Computed values

According to r2SCAN, substitutional antimony on the tin site in HfSn3S8 (R-3m) (1 of 6 replaced) has a lattice parameter along the a axis of 7.401 Å, a c of 18.04 Å, an average distance from the dopant site to its 6 nearest neighbors of 2.620 Å and an atomic volume change ΔΩ/Ω0 of 0.498 %.

At the PBE level, Al5NP4 (Imm2) shows a lattice parameter along the a axis of 3.729 Å, a lattice constant b of 18.86 Å, a c of 5.219 Å, a mass density of 2.468 g/cm^3, a mean NN distance of 2.198 Å and a closest atom–atom distance of 1.933 Å.